Calculated properties

compound, system, method, remark, result
amorphous GaZnO_x (Ga/Zn = 1/5), "O atom (bonded to 1 Ga and 3 Zn; 3.36 Å from the defect) at an O vacancy holding one H (charge +1; as H on metal; the missing O was bonded to 1 Ga and 2 Zn; nearest metals Zn at 1.7 Å, Zn at 1.9 Å, Ga at 2.4 Å, Zn at 2.8 Å and Zn at 2.8 Å)", DFT-r2SCAN, such values missed their lab check; a learned potential made the glass, nuclear quadrupole coupling constant C_Q of ¹⁷O 1.86 MHz; electric field gradient asymmetry parameter 0.65
hydrogen interstitial (H_i) in amorphous In-W oxide with In:W = 14:1, "EF at the CBM, referenced to ½H2", HISS, "a learned potential made the glass; the activation energy is too high, to judge by measurements on In-Ga-Zn oxides", "σ(E_f,min + Em,LR) over samples, q = +1 0.12 eV"
amorphous InZnO_x (In/Zn = 5/1), "Zn atom (bonded to 5 O; to 4 O without the defect; 3.47 Å from the defect) at interstitial H (charge -1; as a hydroxyl; nearest metals In at 2.6 Å, In at 2.7 Å, In at 2.7 Å, In at 3.0 Å and In at 3.1 Å)", DFT-r2SCAN, "such values missed their lab check; a learned potential made the glass; it may ionize in a larger cell; metals trap two of the electrons, and in HSE06 such forms are almost never as stable as charge +1; includes a lasting rearrangement of the glass", ⁶⁷Zn quadrupolar coupling constant C_Q 24.1 MHz; electric field gradient asymmetry parameter 0.88
amorphous In-Zn oxide (In:Zn = 1:2), "O atom (bonded to 1 In and 4 Zn; 3.49 Å from the defect) at interstitial H (charge +1; as a hydroxyl; nearest metals Zn at 2.3 Å, Zn at 2.4 Å, Zn at 2.6 Å, Zn at 2.6 Å and Zn at 2.6 Å)", LAK on r²SCAN geometries, such values missed their lab check; a learned potential made the glass, nuclear quadrupole coupling constant C_Q of ¹⁷O -1.47 MHz
gas-phase formation of InClF2 and SnCl3F from InF3 and SnCl4 via ligand exchange, -, r²SCAN-D4 on a saddle from the learned potential OrbMol-v2, not checked against measurements; DFT didn't confirm this saddle, relative electronic energy of the singlet TS for step 2 of 2 (separated reactants taken as zero) -100.7 kJ/mol
"(2×1)-reconstructed diamond(100) surface, each dimer carbon bonded to a single H", "etch step (*C)2(*CH)CH + H2O(g) → (*C)2CH(OH) + *CH2 (H2O breaking the C-C dimer bond), supercell cross-section 1.01 nm²", rev-vdW-DF2//r²SCAN+rVV10, not checked against measurements, adsorption energy ΔE_ads of the unreacted species (more negative = more strongly bound) -0.12 eV; reaction energy ΔEr (product relative to isolated reactants) 1.69 eV
gas-phase reaction MoCp2 + Si(OH)2(OSiH3)2 → MoH(OSi(OH)(OSiH3)2)Cp2, second reactant: a molecular model of a geminal silanol; surface modeled: silica, ωB97M-V//ωB97X-D3(BJ), not checked against measurements, ΔH‡(298 K) relative to separated reactants on the singlet surface 27.0 kJ/mol
beta-Si3N4, "Si-site P, q = -3, off-site relaxation to a geometry resembling P_i + neighboring vacancy", DFT-HSE06, -, interatomic distance between P and the closest of the nitrogen atoms neighboring it or its unrelaxed position 1.77 angstrom; P–N stretching force constant for the nearest N among the neighbors of P and of its initial site 11.9 eV/Å²; phosphorus–nitrogen separation (2nd closest N atom neighbouring P or its initial position) 1.78 angstrom; spring constant for stretching between phosphorus and the 2nd closest nitrogen atom adjacent to it or to its initial position 14.4 eV/Å²; interatomic distance between P and the closest of the silicon atoms neighboring it or its unrelaxed position 2.23 angstrom; P–Si stretching force constant for the nearest Si among the neighbors of P and of its initial site 7.9 eV/Å²